Computed values

TaMo3 [Immm] (spin-orbit: if heavy) was studied in the bands' velocities (r²SCAN, with PBEsol's spin-orbit correction), where its plasma frequency (r2SCAN, with any SOC correction) equals 6.96 eV. SnIr [P$\bar{6}$2m] (spin-orbit: if heavy) was studied in the bands' velocities (r²SCAN, with PBEsol's spin-orbit correction), where its plasma frequency (r2SCAN, with any SOC correction) equals 5.36 eV.